Computed values

At the rev-vdW-DF2 level, Si2H6* + Cl* → SiH3SiH2* + HCl* on Si-terminated NiSi2(111) with a Cl precoverage of 8.7 per nm² (simulation cell of 1.15 nm² in the surface plane) (remark: the barrier may be too high, as the path starts above the reactants' lowest state; the surface itself rearranges; the layer rearranges into a higher form than its reference, and a lower one may exist; a lower path, on which other bonds change too, may exist) shows a TS Si···H distance (bond cleavage) of 1.92 Å, a H-Cl separation at the saddle point for the nascent bond of 1.45 Å, an absolute value of the transition-state imaginary frequency, frozen slab of 197 cm^-1, a net atomic Bader charges summed over the adsorbate in the transition state of -0.05 e and a ZPE correction to Ea,fwd of -0.06 eV.
At the HSE06 ΔSCF on r2SCAN+rVV10 geometries level, a Cl atom (bonded to Si, and to Hf of the surface; Cl-Si 2.15 Å, Cl-surface Hf 2.83 Å) of intact adsorbed Si2Cl6 on clean m-HfO2(-111) (0.76 nm⁻² coverage) (remark: not checked against measurements; at best metastable, as a reacted form is lower) shows a Cl 2p3/2 BE shift (reference: Cl attached to Si in Si2Cl6 vapor) of -1.35 eV.